Calculated properties

K6H4ClF (C2/m)
functional: r2SCAN+D3(BJ)
E_form: -1.1 eV per atom

tetragonal MoZrSi (No. 139)
functional: PET-OMat-S (machine-learned potential)
E_form: -0.7 eV per atom

tetragonal InNi2Pt (No. 119)
functional: DFT (PBEsol)
E_form: -0.2 eV per atom

tetragonal Pt2YB2C (No. 139)
functional: mBEEF
remark: doubtful: it includes the strain energy of another functional's geometry
E_form: -0.7 eV per atom

tetragonal CuSrAs (No. 129)
functional: DFT (PBEsol)
E_form: -0.7 eV per atom

hexagonal Co3TaB2 (No. 191)
functional: HSE06 hybrid DFT
E_form: -0.1 eV per atom

trigonal Zr2HfS6 (No. 164)
functional: DFT-LDA
E_form: -1.5 eV per atom

Y2Ni2Ga3 (C2/m)
functional: DFT-LDA
remark: doubtful: it includes the strain energy of another functional's geometry
E_form: -0.6 eV per atom

Hg3BeSTe3 (R3m)
functional: MACE-MPA-0 (machine-learned potential)
E_form: -0.1 eV per atom

monoclinic V2CaSrO7 (No. 5)
functional: r2SCAN+D3(BJ)-ATM
E_form: -3.0 eV per atom

tetragonal PbAgZr (No. 139)
functional: MACE-MPA-0 (machine-learned potential)
E_form: -0.1 eV per atom

monoclinic Ga3BP2Sb2 (No. 8)
functional: r2SCAN meta-GGA
E_form: -0.2 eV per atom